1. monoclinic Pb$_2$Sr$_2$Ge$_2$Sb$_3$As (space group Cm, #8): LAK (remark: doubtful: it includes the strain energy of another functional's geometry) ΔE$_{mix}$ vs. Cm Sr$_2$Ge$_4$Sb$_3$As and Cm Sr$_2$Pb$_4$Sb$_3$As 34.83 meV atom⁻¹
2. monoclinic PbSr$_2$Ge$_3$Sb$_3$As (space group Cm, #8): HSE06 (remark: doubtful: it includes the strain energy of another functional's geometry) ΔE$_{mix}$ vs. Cm Sr$_2$Ge$_4$Sb$_3$As and Cm Sr$_2$Pb$_4$Sb$_3$As 24.79 meV atom⁻¹